optB88-vdW//rev-vdW-DF2 gives the elementary step CH3CH* → CH2CH* + H* at the Co/Si-terminated (100) surface of CoSi (remark: the same calculation in rev-vdW-DF2 missed its lab check) an energy barrier for the surface reaction from the adsorbed initial state of 0.28 eV.

LAK on r2SCAN geometries gives an In atom (neighbours O at 2.07, 2.10, 2.11, 2.19 and 2.61 Å; H at 2.21 Å; nearest metal Ga at 3.21 Å; 2.21 Å from the defect) at interstitial H (charge 0; as H on metal; nearest metals Zn at 1.7 Å, In at 2.2 Å, Ga at 2.7 Å, Ga at 3.1 Å and Ga at 3.2 Å) in amorphous InGaZnO4 (remark: a learned potential made the glass; the structure isn't a minimum in HSE06; this form is never the stable one in HSE06) a spin-up minus spin-down s-electron count in the atomic PAW sphere of -0.004 electrons, an on-site p spin magnetisation within the PAW radius of 0.004 electrons and a d contribution to the atomic spin moment inside the PAW sphere of 0.012 electrons.